Simulation summary

Al8 As3 Sb5 in R3
functional: DFT (r2SCAN)
volumetric mass density: 4.402 g/cm^3
mean distance to the closest neighbouring atom: 2.539 angstrom
cell length a: 10.39 angstrom
unit-cell parameter c: 12.71 angstrom
average distance from As to its 4 nearest neighbors: 2.546 angstrom
average distance from Sb to its 4 nearest neighbors: 2.676 angstrom

Na2 O1 Te1 Zn1 in P4/mmm
functional: DFT (r2SCAN)
volumetric mass density: 4.714 g/cm^3
mean distance to the closest neighbouring atom: 2.365 angstrom
cell length a: 4.757 angstrom
unit-cell parameter c: 3.970 angstrom
average nearest-neighbor distance at the 2-coordinate Zn site: 1.985 angstrom

MAX-phase Ta₂GaC
functional: DFT (r2SCAN)
volumetric mass density: 13.01 g/cm^3
mean distance to the closest neighbouring atom: 2.333 angstrom
cell length a: 3.107 angstrom
unit-cell parameter c: 13.55 angstrom
shortest Ga nearest-neighbor distance: 2.804 angstrom
lab value: density 13.01 g/cm³ (X-ray diffraction), a = 3.1, c = 13.57 Å (MAX phase)

Cs1 K3 Se4 Zn2 in Cm
functional: DFT (r2SCAN)
volumetric mass density: 3.695 g/cm^3
mean distance to the closest neighbouring atom: 2.851 angstrom
cell length a: 15.20 angstrom
lattice constant b: 6.499 angstrom
unit-cell parameter c: 7.144 angstrom
conventional unit-cell parameter β: 117.4 degrees

Ga2 V2 Y1 in I4/mmm
functional: DFT (r2SCAN)
volumetric mass density: 6.267 g/cm^3
mean distance to the closest neighbouring atom: 2.639 angstrom
cell length a: 3.832 angstrom
unit-cell parameter c: 11.92 angstrom
average nearest-neighbor distance at the 5-coordinate Ga site: 2.563 angstrom

Ba4SiGeO8 in Pmn21
functional: hybrid DFT (HSE06)
volumetric mass density: 5.586 g/cm^3
mean distance to the closest neighbouring atom: 1.958 angstrom
cell length a: 5.879 angstrom
lattice constant b: 7.537 angstrom
unit-cell parameter c: 10.44 angstrom
average distance from Si to its 4 nearest neighbors: 1.640 angstrom

MgGa5 in P-62m
functional: DFT (PBEsol)
volumetric mass density: 5.705 g/cm^3
mean distance to the closest neighbouring atom: 2.927 angstrom
cell length a: 5.131 angstrom
unit-cell parameter c: 4.761 angstrom
average nearest-neighbor distance at the 12-coordinate Ga site: 2.945 angstrom

Cr2 S1 Se3 in Cm
functional: rVV10
remark: doubtful
volumetric mass density: 5.378 g/cm^3
mean distance to the closest neighbouring atom: 2.388 angstrom
cell length a: 26.09 angstrom
lattice constant b: 3.221 angstrom
unit-cell parameter c: 5.603 angstrom
conventional unit-cell parameter β: 101.9 degrees